Computed values

With mBEEF, we obtain for ordered Ca2PCl0.5I0.5 (space group No. 166) a hole conductivity effective mass (directional harmonic mean) of 0.877 m_e.
Calculations on Fr2KBiH2F4 (space group No. 139) with HSE yield an electron effective mass of 0.71 m_e.
Calculations on W3Hg (space group No. 223) (with the lattice vectors of Ta3Hg) with HSE yield a N(E) within ~0.2 eV of EF of 0.232 states/eV per atom.
Calculations on Rb2TlNO4 (space group No. 44) with mBEEF yield a calculated E_gap of 3.21 eV.